Calculated properties

| Compound | Space group | Method | Volume [Å³ per atom] |
|---|---|---|---|
| tantalum zirconium titanium nitride TaZr3Ti2N6 | P-3m1 | r²SCAN+SOC | 11.0 |